Computed values

Compound & System & Theory & Distance between Cl and its nearest neighbor Pb in the -1 charge state [angstrom] \\
\hline
galena (PbS) & Cl$_{\mathrm{i}}$ & r2SCAN+rVV10 & 2.76 \\